First-principles data

Within LDA, Pd3FeZn2 (P4/mmm) (in the Pd3FeCu2 lattice) is found to have a net magnetic moment of 0.54 μB per atom.